Calculated properties

r²SCAN+rVV10 predicts that CsZnSnCl5 (C2/c) has a formation energy of -1.56 eV per atom. DFT-r2SCAN predicts that BiCuNiSe3 (P212121) has a band centre from the valence band top (filled shells, Ni 3d) of -1.75 eV, an electrons per atom (filled shells, Se 4p) of 4.6 and a band centre from the valence band top (filled shells, Se 4p) of -3.50 eV. DFT-r2SCAN predicts that Y4Cu2AuSb8 (I-42m) has a volume of 24.5 Å³ per atom. DFT-r2SCAN gives ordered GeSe0.2S0.8 (C2/m) a field gradient Vzz (Se) of -2.80 ×10²¹ V/m² and a field gradient's asymmetry (Se) of 0.93.